We ran r2SCAN+rVV10 on Mn₃Cu₄Be₂Bi in P4/nmm, no. 129 and found that its net magnetization is 0.33 μ_B/atom.

We ran PBE on orthorhombic perovskite ErAlO₃ (remark: 4f moments left out) and found that its net magnetization is 0.00 μ_B/atom.

When Hf₃N₄ in P2/m, no. 10 is calculated with PBE, the net magnetization is 0.00 μ_B/atom.

When RbIrF4 in C2/c is calculated with r²SCAN, the net magnetization is 0.00 μ_B/atom.

When NaBS2O8 in P1 is calculated with r²SCAN, the net magnetization is 0.00 μ_B/atom.

When SmPdCd in P6̄2m, no. 189 is calculated with r²SCAN (remark: 4f moments left out), the net magnetization is 0.00 μ_B/atom.

When NdThOs3Si3 in Pmmn is calculated with r²SCAN (remark: 4f moments left out), the net magnetization is 0.00 μ_B/atom.

We ran r²SCAN on Na₂ZrGe₂O₇ in C2/c, no. 15 and found that its net magnetization is 0.00 μ_B/atom.